First-principles data

| formula | space group | method | result |
|---|---|---|---|
| Sr₂CoAuN | P4/mmm, No. 123 | r2SCAN | states at Fermi level with spin-orbit coupling 0.42 per eV per atom |
| HfTiPd4Al2 | P-6m2 | r2SCAN | states at Fermi level with spin-orbit coupling 0.66 per eV per atom |
| YMgPt₂Si₂ | P3̄m1, No. 164 | r2SCAN | states at Fermi level with spin-orbit coupling 0.36 per eV per atom; cohesive energy with spin-orbit coupling 5.24 eV/atom |
| Mg₂CoIrGe₂ | Ibam, No. 72 | r2SCAN | states at Fermi level with spin-orbit coupling 0.44 per eV per atom |
| Nb₅Rh₆Au | Immm, No. 71 | r2SCAN | states at Fermi level with spin-orbit coupling 0.69 per eV per atom |
| AsTe2 | C2/m | r2SCAN+rVV10 | states at Fermi level with spin-orbit coupling 0.36 per eV per atom |
| Y4NpP5 | Immm | r2SCAN | states at Fermi level with spin-orbit coupling 0.13 per eV per atom |
| CaPt₆Ga₄ | P6̄m2, No. 187 | r2SCAN | states at Fermi level with spin-orbit coupling 0.32 per eV per atom |